DFT results

CdSeMoO6, sheet, -1.5% biaxial strain in its plane
functional: rSCAN
electron affinity (EA): 5.18 eV

ordered Sn0.5Ge0.5Se, sheet, +1% uniaxial strain along a shortest lattice vector
functional: PBE
remark: doubtful
electron affinity (EA): 3.66 eV

ordered WSe1.5S0.5, sheet, +2% uniaxial strain along a shortest lattice vector
functional: PBE
electron affinity (EA): 3.74 eV

GeSSe, sheet, -1.6% biaxial strain in its plane
functional: RPBE+D3
remark: doubtful
electron affinity (EA): 5.30 eV

In4TeSeS2, sheet
functional: PBE+D3(BJ)
remark: doubtful
electron affinity (EA): 4.18 eV

SnBi2Te4, sheet
functional: MS2
electron affinity (EA): 4.35 eV

WAsBr, sheet, +0.5% biaxial strain in its plane
functional: HSE06@PBE
remark: doubtful
electron affinity (EA): 4.67 eV

BiSb5Se3Te6, sheet, +0.75% uniaxial strain along a shortest lattice vector
functional: revPBE+D3(BJ)
electron affinity (EA): 4.26 eV

PtSnSe4, sheet
functional: WC
electron affinity (EA): 4.66 eV

GaTe, sheet, +6% uniaxial strain in its plane, at right angles to a shortest lattice vector
functional: r²SCAN
electron affinity (EA): 4.00 eV

BiAgPCl, sheet, +2% biaxial strain in its plane
functional: rSCAN
remark: doubtful
electron affinity (EA): 3.43 eV

ordered MoS0.5Se1.5, sheet
functional: PBEsol
remark: doubtful
electron affinity (EA): 3.75 eV

MoWS2Te2, sheet
functional: LDA
electron affinity (EA): 4.11 eV

ordered In0.5Ga0.5Se, sheet
functional: r²SCAN
remark: doubtful
electron affinity (EA): 4.35 eV

MoSe2, sheet, -0.5% biaxial strain in its plane
functional: PBEsol
electron affinity (EA): 3.75 eV

SnSe2, sheet
functional: WC
electron affinity (EA): 5.24 eV

BO2N, sheet, -0.5% uniaxial strain in its plane, at right angles to a shortest lattice vector
functional: rev-vdW-DF2
remark: doubtful
electron affinity (EA): 7.49 eV

W3S5Se, sheet, +0.75% uniaxial strain along a shortest lattice vector
functional: HSE06@PBE
remark: doubtful
electron affinity (EA): 3.40 eV

Sb2Se3, sheet
functional: PBE
electron affinity (EA): 4.95 eV

Sn3Se5S, sheet, +2% biaxial strain in its plane
functional: HSE06@PBE
remark: doubtful
electron affinity (EA): 5.06 eV

GaInSSe, sheet, +4.8% uniaxial strain in its plane, at right angles to a shortest lattice vector, other dimensions held
functional: r²SCAN
remark: doubtful
electron affinity (EA): 4.86 eV

MgP2SnS6, sheet
functional: r²SCAN
electron affinity (EA): 3.76 eV

GaTlTe2, sheet, -0.75% uniaxial strain in its plane, at right angles to a shortest lattice vector
functional: PBE
remark: doubtful
electron affinity (EA): 3.99 eV

YSnSbTe4, sheet, on the lattice of SnBiSbTe4
functional: HSE03
remark: doubtful
electron affinity (EA): 5.46 eV

AlI3, sheet
functional: PBEsol
electron affinity (EA): 3.77 eV

BiSb3S6, sheet
functional: LDA
electron affinity (EA): 5.36 eV

InB2N3, sheet, +3% uniaxial strain in its plane, at right angles to a shortest lattice vector, other dimensions held
functional: HSE06
electron affinity (EA): 1.68 eV

In3GaTe4, sheet, +3% biaxial strain in its plane
functional: BLYP
electron affinity (EA): 4.15 eV

CrCl3, sheet, +1% biaxial strain in its plane
functional: HSE06
electron affinity (EA): 4.35 eV

PtSe2, sheet
functional: MS2
electron affinity (EA): 4.38 eV

InTe, sheet, -1% biaxial strain in its plane
functional: LDA
electron affinity (EA): 3.92 eV

GaSe, sheet, +2% biaxial strain in its plane
functional: LDA
electron affinity (EA): 4.26 eV